Calculated properties

B2 C1 K1 Pt2 (space group I4/mmm, tetragonal) was studied in a learned potential, which relaxed it where DFT didn't, where its equilibrium volume predicted by a machine-learned interatomic potential equals 13.14 Å^3/atom, its formation energy ΔE_f predicted by a machine-learned interatomic potential (MLIP) for its own relaxed structure equals -0.009 eV atom⁻¹ and its energy above hull after MLIP-only relaxation equals 237 meV per atom.
Within a learned potential, which relaxed it where DFT didn't, In3 P1 Si1 Zr1 (space group P4/nmm, tetragonal) is found to have an equilibrium volume predicted by a machine-learned interatomic potential of 21.31 Å^3/atom, a formation energy ΔE_f predicted by a machine-learned interatomic potential (MLIP) for its own relaxed structure of -0.409 eV atom⁻¹ and an energy above hull after MLIP-only relaxation of 100 meV per atom.
Within a learned potential, which relaxed it where DFT didn't, Ag1 As1 Nb3 Te3 (space group P21/m, monoclinic) is found to have an equilibrium volume predicted by a machine-learned interatomic potential of 21.25 Å^3/atom, a formation energy ΔE_f predicted by a machine-learned interatomic potential (MLIP) for its own relaxed structure of -0.491 eV atom⁻¹ and an energy above hull after MLIP-only relaxation of 79 meV per atom.
Bi2 Cd1 Mg2 Pd5 (space group R3m, rhombohedral) was studied in a learned potential, which relaxed it where DFT didn't, where its equilibrium volume predicted by a machine-learned interatomic potential equals 17.41 Å^3/atom, its formation energy ΔE_f predicted by a machine-learned interatomic potential (MLIP) for its own relaxed structure equals -0.487 eV atom⁻¹ and its energy above hull after MLIP-only relaxation equals 43 meV per atom.
Within a learned potential, which relaxed it where DFT didn't, Na1 Pd1 Sb1 (space group P4/nmm, tetragonal) is found to have an equilibrium volume predicted by a machine-learned interatomic potential of 22.97 Å^3/atom, a formation energy ΔE_f predicted by a machine-learned interatomic potential (MLIP) for its own relaxed structure of -0.465 eV atom⁻¹ and an energy above hull after MLIP-only relaxation of 91 meV per atom.
Al1 Mg1 Pd1 (space group Cmcm, orthorhombic) was studied in a learned potential, which relaxed it where DFT didn't, where its equilibrium volume predicted by a machine-learned interatomic potential equals 16.83 Å^3/atom, its formation energy ΔE_f predicted by a machine-learned interatomic potential (MLIP) for its own relaxed structure equals -0.634 eV atom⁻¹ and its energy above hull after MLIP-only relaxation equals 39 meV per atom.
Within the learned potential PET-MAD, at its own relaxed structure and not DFT's, La3 Sn1 (space group Im-3, cubic) is found to have an equilibrium volume predicted by a machine-learned interatomic potential of 32.40 Å^3/atom, a formation energy ΔE_f predicted by a machine-learned interatomic potential (MLIP) for its own relaxed structure of -0.514 eV atom⁻¹ and an energy above hull after MLIP-only relaxation of 35 meV per atom.
Ga3 Nb5 Sc1 Si1 (space group Amm2, orthorhombic) was studied in a learned potential, which relaxed it where DFT didn't, where its equilibrium volume predicted by a machine-learned interatomic potential equals 16.78 Å^3/atom, its formation energy ΔE_f predicted by a machine-learned interatomic potential (MLIP) for its own relaxed structure equals -0.492 eV atom⁻¹ and its energy above hull after MLIP-only relaxation equals 55 meV per atom.
Nb6Ge2B (space group P-62m) was studied in a learned potential, which relaxed it where DFT didn't, where its equilibrium volume predicted by a machine-learned interatomic potential equals 15.83 Å^3/atom, its formation energy ΔE_f predicted by a machine-learned interatomic potential (MLIP) for its own relaxed structure equals -0.472 eV atom⁻¹ and its energy above hull after MLIP-only relaxation equals 82 meV per atom.
Within a learned potential, which relaxed it where DFT didn't, Ca2 Cu1 Ga1 Te1 (space group R3m, rhombohedral) is found to have an equilibrium volume predicted by a machine-learned interatomic potential of 25.16 Å^3/atom, a formation energy ΔE_f predicted by a machine-learned interatomic potential (MLIP) for its own relaxed structure of -0.838 eV atom⁻¹ and an energy above hull after MLIP-only relaxation of 129 meV per atom.
Within a learned potential, which relaxed it where DFT didn't, Ga1 Mo4 Sc1 Si2 (space group C2/m, monoclinic) is found to have an equilibrium volume predicted by a machine-learned interatomic potential of 15.20 Å^3/atom, a formation energy ΔE_f predicted by a machine-learned interatomic potential (MLIP) for its own relaxed structure of -0.333 eV atom⁻¹ and an energy above hull after MLIP-only relaxation of 150 meV per atom.
Rb2NaNbO4 (space group P21) was studied in a learned potential, which relaxed it where DFT didn't, where its equilibrium volume predicted by a machine-learned interatomic potential equals 19.23 Å^3/atom, its formation energy ΔE_f predicted by a machine-learned interatomic potential (MLIP) for its own relaxed structure equals -2.375 eV atom⁻¹ and its energy above hull after MLIP-only relaxation equals 21 meV per atom.
B1 Be1 Co1 Ni1 (space group F-43m, cubic) was studied in a learned potential, which relaxed it where DFT didn't, where its equilibrium volume predicted by a machine-learned interatomic potential equals 7.99 Å^3/atom, its formation energy ΔE_f predicted by a machine-learned interatomic potential (MLIP) for its own relaxed structure equals -0.281 eV atom⁻¹ and its energy above hull after MLIP-only relaxation equals 130 meV per atom.
Within a learned potential, which relaxed it where DFT didn't, Be1 Nb6 Sn2 (space group P-62m, hexagonal) is found to have an equilibrium volume predicted by a machine-learned interatomic potential of 17.87 Å^3/atom, a formation energy ΔE_f predicted by a machine-learned interatomic potential (MLIP) for its own relaxed structure of -0.191 eV atom⁻¹ and an energy above hull after MLIP-only relaxation of 73 meV per atom.
F2 Mg2 O1 (space group C2/m, monoclinic) was studied in a learned potential, which relaxed it where DFT didn't, where its equilibrium volume predicted by a machine-learned interatomic potential equals 10.85 Å^3/atom, its formation energy ΔE_f predicted by a machine-learned interatomic potential (MLIP) for its own relaxed structure equals -3.505 eV atom⁻¹ and its energy above hull after MLIP-only relaxation equals 79 meV per atom.
H2 P2 Sc2 Zr1 (space group R-3m, rhombohedral) was studied in a learned potential, which relaxed it where DFT didn't, where its equilibrium volume predicted by a machine-learned interatomic potential equals 14.32 Å^3/atom, its formation energy ΔE_f predicted by a machine-learned interatomic potential (MLIP) for its own relaxed structure equals -1.184 eV atom⁻¹ and its energy above hull after MLIP-only relaxation equals 31 meV per atom.
Within a learned potential, which relaxed it where DFT didn't, Ba2 Hg1 Ir1 (space group Fm-3m, cubic) is found to have an equilibrium volume predicted by a machine-learned interatomic potential of 29.07 Å^3/atom, a formation energy ΔE_f predicted by a machine-learned interatomic potential (MLIP) for its own relaxed structure of -0.185 eV atom⁻¹ and an energy above hull after MLIP-only relaxation of 191 meV per atom.
Within a learned potential, which relaxed it where DFT didn't, Ca3 Ge4 Li4 (space group Immm, orthorhombic) is found to have an equilibrium volume predicted by a machine-learned interatomic potential of 20.43 Å^3/atom, a formation energy ΔE_f predicted by a machine-learned interatomic potential (MLIP) for its own relaxed structure of -0.467 eV atom⁻¹ and an energy above hull after MLIP-only relaxation of 66 meV per atom.
Within a learned potential, which relaxed it where DFT didn't, Sr3Cu2Te (space group P3m1) is found to have an equilibrium volume predicted by a machine-learned interatomic potential of 32.88 Å^3/atom, a formation energy ΔE_f predicted by a machine-learned interatomic potential (MLIP) for its own relaxed structure of -0.621 eV atom⁻¹ and an energy above hull after MLIP-only relaxation of 87 meV per atom.
Within a learned potential, which relaxed it where DFT didn't, La1 Pd1 Y2 (space group R-3m, rhombohedral) is found to have an equilibrium volume predicted by a machine-learned interatomic potential of 29.97 Å^3/atom, a formation energy ΔE_f predicted by a machine-learned interatomic potential (MLIP) for its own relaxed structure of -0.311 eV atom⁻¹ and an energy above hull after MLIP-only relaxation of 168 meV per atom.
YScRuSn (space group F-43m) was studied in a learned potential, which relaxed it where DFT didn't, where its equilibrium volume predicted by a machine-learned interatomic potential equals 20.67 Å^3/atom, its formation energy ΔE_f predicted by a machine-learned interatomic potential (MLIP) for its own relaxed structure equals -0.497 eV atom⁻¹ and its energy above hull after MLIP-only relaxation equals 237 meV per atom.
Ba2 Bi4 I3 K2 (space group I4/mmm, tetragonal) was studied in the learned potential PET-MAD, at its own relaxed structure and not DFT's, where its equilibrium volume predicted by a machine-learned interatomic potential equals 40.06 Å^3/atom, its formation energy ΔE_f predicted by a machine-learned interatomic potential (MLIP) for its own relaxed structure equals -1.186 eV atom⁻¹ and its energy above hull after MLIP-only relaxation equals 66 meV per atom.
Bi2 N1 Nb2 (space group P-3m1, trigonal) was studied in a learned potential, which relaxed it where DFT didn't, where its equilibrium volume predicted by a machine-learned interatomic potential equals 20.05 Å^3/atom, its formation energy ΔE_f predicted by a machine-learned interatomic potential (MLIP) for its own relaxed structure equals -0.449 eV atom⁻¹ and its energy above hull after MLIP-only relaxation equals 165 meV per atom.
Cd1 Pt1 Zr2 (space group Fm-3m, cubic) was studied in a learned potential, which relaxed it where DFT didn't, where its equilibrium volume predicted by a machine-learned interatomic potential equals 19.50 Å^3/atom, its formation energy ΔE_f predicted by a machine-learned interatomic potential (MLIP) for its own relaxed structure equals -0.443 eV atom⁻¹ and its energy above hull after MLIP-only relaxation equals 196 meV per atom.
Within a learned potential, which relaxed it where DFT didn't, Ga1 Li1 O2 Ti2 (space group R3m, rhombohedral) is found to have an equilibrium volume predicted by a machine-learned interatomic potential of 11.44 Å^3/atom, a formation energy ΔE_f predicted by a machine-learned interatomic potential (MLIP) for its own relaxed structure of -1.995 eV atom⁻¹ and an energy above hull after MLIP-only relaxation of 92 meV per atom.
Within a learned potential, which relaxed it where DFT didn't, Be2 H1 Lu3 Si3 (space group P-62m, hexagonal) is found to have an equilibrium volume predicted by a machine-learned interatomic potential of 16.28 Å^3/atom, a formation energy ΔE_f predicted by a machine-learned interatomic potential (MLIP) for its own relaxed structure of -0.526 eV atom⁻¹ and an energy above hull after MLIP-only relaxation of 146 meV per atom.
Within a learned potential, which relaxed it where DFT didn't, Ag1 O4 Rb2 V1 (space group P21, monoclinic) is found to have an equilibrium volume predicted by a machine-learned interatomic potential of 17.86 Å^3/atom, a formation energy ΔE_f predicted by a machine-learned interatomic potential (MLIP) for its own relaxed structure of -1.919 eV atom⁻¹ and an energy above hull after MLIP-only relaxation of 43 meV per atom.
La1 P2 Zr1 (space group R-3m, rhombohedral) was studied in a learned potential, which relaxed it where DFT didn't, where its equilibrium volume predicted by a machine-learned interatomic potential equals 21.91 Å^3/atom, its formation energy ΔE_f predicted by a machine-learned interatomic potential (MLIP) for its own relaxed structure equals -1.608 eV atom⁻¹ and its energy above hull after MLIP-only relaxation equals 33 meV per atom.
Be1 Pt1 Y1 (space group P213, cubic) was studied in a learned potential, which relaxed it where DFT didn't, where its equilibrium volume predicted by a machine-learned interatomic potential equals 18.05 Å^3/atom, its formation energy ΔE_f predicted by a machine-learned interatomic potential (MLIP) for its own relaxed structure equals -0.769 eV atom⁻¹ and its energy above hull after MLIP-only relaxation equals 132 meV per atom.
Al3 Li1 Ti2 (space group Cmmm, orthorhombic) was studied in a learned potential, which relaxed it where DFT didn't, where its equilibrium volume predicted by a machine-learned interatomic potential equals 15.75 Å^3/atom, its formation energy ΔE_f predicted by a machine-learned interatomic potential (MLIP) for its own relaxed structure equals -0.315 eV atom⁻¹ and its energy above hull after MLIP-only relaxation equals 34 meV per atom.
Within a learned potential, which relaxed it where DFT didn't, Br4 Lu4 Ru1 (space group P-3m1, trigonal) is found to have an equilibrium volume predicted by a machine-learned interatomic potential of 26.07 Å^3/atom, a formation energy ΔE_f predicted by a machine-learned interatomic potential (MLIP) for its own relaxed structure of -1.243 eV atom⁻¹ and an energy above hull after MLIP-only relaxation of 160 meV per atom.
Within a learned potential, which relaxed it where DFT didn't, Br1 Cu1 Se1 Zn1 (space group Pmmn, orthorhombic) is found to have an equilibrium volume predicted by a machine-learned interatomic potential of 22.34 Å^3/atom, a formation energy ΔE_f predicted by a machine-learned interatomic potential (MLIP) for its own relaxed structure of -0.652 eV atom⁻¹ and an energy above hull after MLIP-only relaxation of 57 meV per atom.